diamond-cubic Ge (space group Fd-3m, no. 227), Bi–Bi defect pair (Bi<sub>Ge</sub>–Bi<sub>Ge</sub>); r2SCAN; transition level above valence band (+2/0): 0.28 eV